- monoclinic NaMnF<sub>4</sub> (P2<sub>1</sub>/c, #14): r2SCAN+U gap slope with pressure -43.7 meV/GPa, calculated gap slope with log volume 2.37 eV, calculated least direct gap slope with log volume 2.21 eV, log moment slope with log volume 0.05, hydrostatic bulk modulus 54.2 GPa
- CePd₂Si₂ (I4/mmm, #139): r2SCAN meta-GGA nearest neighbours (Si–Si) 2.36 Å, nearest neighbours (Pd–Si) 2.48 Å, nearest neighbours (Ce–Si) 3.22 Å